Calculated properties

According to PET-OMAD-S (machine-learned potential), cubic Mo₆GaSb (molybdenum gallium antimonide) (Pm-3, no. 200) has a heat of formation of -0.08 eV/atom.
At the WC level, NaCl-type CsBr shows a heat of formation of -2.13 eV/atom. Measurements on CsBr (Pm-3m) find a formation enthalpy of -395 kJ/mol (298 K).